DFT results

We ran r2SCAN+D4 on a Hg₇Ge₅F₁₈(112̄2) slab (P321) (remark: perhaps lowered by a distortion) and found that its E_surf is 0.18 J m⁻².

We ran r2SCAN meta-GGA on a BaAg₄Al(101̄0) slab (P6̄m2) and found that its E_surf is 0.72 J m⁻².